Computed values

Within PBE0-D3(BJ)//ωB97X-D3(BJ), dissociative electron capture by gaseous NClBr to form atomic chlorine and NBr⁻ (a loose cluster of fragments) (remark: not checked against measurements) is found to have a 0 K thermochemical threshold energy of 1.04 eV. Within PBE0-D3(BJ)/SMD//B3LYP-D4 with no outer waters, the aqueous conversion of [MoO(O2)2(H2O)2] (distorted pentagonal bipyramidal, singlet, ligand bound by 4 O) to [MoO(O2)2(H2O)] (pentagonal pyramidal, singlet, ligand bound by 4 O) (balanced by liquid water; ligand, in any protonation state: peroxide) (remark: not checked against measurements) is found to have a standard Gibbs free energy change at 25 °C of -2.2 kJ/mol. solid Rh(C5Me5)(cod) (molecular solid, P21/c, 4 f.u. per primitive cell, assumed isostructural with the cobalt analogue) was studied in rev-vdW-DF2 (remark: this method missed its lab check on differences between like compounds; melting and decomposition are ignored; this method overstates metal-organics' vapor pressures, on average over tenfold; a very soft mode may overstate the entropy and pressure; this functional's sublimation energies depend on the pseudopotentials), where its decadic logarithm of the saturation pressure p<sub>sat</sub> in Pa at 25 °C equals -2.2, its decadic logarithm of the saturation pressure p<sub>sat</sub> in Pa at 75 °C equals 0.4, its decadic logarithm of the saturation pressure p<sub>sat</sub> in Pa at 125 °C equals 2.4, its decadic logarithm of the saturation pressure p<sub>sat</sub> in Pa at 175 °C equals 3.9 and its sublimation temperature at 1 Torr vapor pressure equals 390 K. The reaction GaCl3(g) → GaCl2* + Cl* (dissociative adsorption) at two neighbouring atoms of a step's edge (bare Si and bare Si) on H-covered Si(001)-(2×1) with unrebonded SB step edges, apart from the reacting sites (4.73 nm² surface cell) was studied in r2SCAN+rVV10 (remark: not checked against measurements), where its reaction energy from separated reactants to product equals -2.87 eV. a free-standing Hf<sub>0.5</sub>Zr<sub>0.5</sub>O<sub>2</sub> slab (parent phase: monoclinic P21/c, orientation: (-111), cation layers: 5) (1 H<sub>2</sub>O adsorbed on each side of the slab per 44 Å² cell, alternating Hf and Zr cation planes) was studied in PBEsol on r2SCAN+rVV10 geometries (remark: the same calculation in r2SCAN+rVV10 missed its lab check), where its γ<sub>surf</sub> (mean of both faces, relative to the crystal and free H2O at 0 K) equals 0.61 J/m^2 and its ΔE per adsorbed H<sub>2</sub>O with respect to the clean film (negative when adsorption is favored) equals -1.421 eV. Within DD-r2SCAN, a Hf monovacancy (V<sub>Hf</sub>) in HfO<sub>2</sub> [Pca2<sub>1</sub>] (M<sub>tot</sub> = 0 μ_B at q = -2, M<sub>tot</sub> = 1 μ_B at q = -3, metastable state at q = -2) (remark: a lower electronic state was found; one charge is never the lowest (negative U); such values missed their lab check) is found to have a vertical emission energy for radiative electron capture at charge state -2 of 0.20 eV and a vertical optical ionization energy, hole to the valence band, initial charge state -2 of 6.67 eV. IrCl<sub>2</sub>_ads + H_ads → IrCl_ads + HCl_ads over IrSi(011) with Si termination (cell axes b < a < c) was studied in rev-vdW-DF2, where its d(Ir–Cl) at the transition state for the bond being cleaved equals 3.58 Å, its chlorine-hydrogen distance in the activated complex (bond being formed) equals 1.51 Å, its ν<sub>imag</sub> of the transition state (magnitude, slab frozen) equals 376 cm-1, its net adsorbate charge at the transition state from Bader analysis equals -1.09 e and its ΔZPE‡ (forward) equals -0.09 eV. Al<sub>3</sub>Sc(111), Al/Sc-terminated: CCCC* → 2 C2* was studied in RPBE//rev-vdW-DF2, where its E<sub>a</sub> from the adsorbed reactant equals 1.11 eV. An O atom (neighbours In at 2.06 Å (which has 5 O), In at 2.08 Å (4 O), In at 2.09 Å (5 O)) in a-InZnO (In:Zn = 1:2) (defect-free quenched configuration #2) was studied in HSE06 ΔSCF on r2SCAN geometries (remark: not checked against measurements; a learned potential made the glass), where its O 1s core-level binding energy shift relative to the O average in the defect-free film equals 0.22 eV. one Mg atom on a perfect, vacancy-free 1T-HfSe<sub>2</sub> ML sheet (freestanding) (at its adsorption site) was studied in r2SCAN+rVV10 (remark: this method missed its lab check), where its normal distance to the central plane of the 2D layer equals 2.61 Å. An O atom (bonded to 3 In and 1 Ga at 2.13 to 2.27 Å) in amorphous oxide with a metal composition of In:Ga:Zn = 3:1:1 (defect-free quenched configuration #2) was studied in LAK on r2SCAN geometries (remark: such values missed their lab check; a learned potential made the glass), where its C_Q(¹⁷O) equals 1.85 MHz. Within scalar-relativistic r2SCAN, an isolated system of one neutral calcium atom and one neutral zirconium atom (lowest electronic state found, positive when Zr carries the partial positive charge) is found to have a μ(R = 2 Å) of -2.99 D, a μ(R = 2.2 Å) of -1.71 D, a μ(R = 2.4 Å) of -0.20 D and a μ(R = 2.6 Å) of 0.58 D. The reaction N-H* + ZrCp(NMe2)3 → N-Zr(C5H5)(NMe2)2* + HNMe2 (first ligand exchange) on AlN(10-10) with NH<sub>2</sub> on every surface Al and H on every surface N, one per atom (0.93 nm² surface cell) was studied in r2SCAN+rVV10, where its transition-state interatomic distance of the H–N bond made in the reaction equals 1.27 Å, its transition-state interatomic distance of the Zr–N bond made in the reaction equals 2.48 Å, its TS bond length of the N–H bond that is cleaved equals 1.33 Å, its TS bond length of the Zr–N bond that is cleaved equals 2.29 Å and its lower bound on the magnitude of the imaginary frequency at the transition state equals 1141 cm-1. Within harmonic transition-state theory on r2SCAN+rVV10//rev-vdW-DF2, the reaction Al(N(CH3)2)(acac)* → Al(N(CH3)2)* + acac* on Al-terminated θ-CuAl2(001) (acac: acetylacetonate) (remark: the same calculation in rev-vdW-DF2 missed its lab check on barriers; the surface itself rearranges; DFT didn't follow the whole path) is found to have a common logarithm of the rate constant of the back reaction in s⁻¹ per site, at 300 °C and unit coverages of 6.1. polar Pca2₁ ZrO<sub>2</sub> with cation-site fractions of 3.12% Ge and 3.12% Ti (zero stress, one Zr<sub>30</sub>GeTiO<sub>64</sub> special quasirandom structure (SQS)) was studied in r2SCAN+rVV10, where its volume per cation equals 33.76 Å3 and its mean polar off-site displacement of the anion sublattice from fluorite equals 0.255 Å. Within r2SCAN+rVV10, SiMe3Cl adsorbed on bare NiSi(010), in the setting Pnma, whose b is the shortest axis (coverage 0.89 per nm², intact) (remark: not checked against measurements; the thin slab distorts; the surface is metastable, as it has a lower form; at best metastable, as a reacted form is lower in r2SCAN+rVV10) is found to have an E<sub>slab</sub>+ads − E<sub>slab</sub> − E<sub>ads</sub>,free of -0.70 eV.